compound & space group & functional & remark & enthalpy of mixing ΔH$_{mix}$ from the F-43m end members CsRbSnBr$_{6}$ and CsRbSnCl$_{6}$ [meV/atom] \\
\hline
CsRbSnBr$_{4}$Cl$_{2}$ & I-4m2 & rev-vdW-DF2 & doubtful: it includes the strain energy of another functional's geometry & 4.475 \\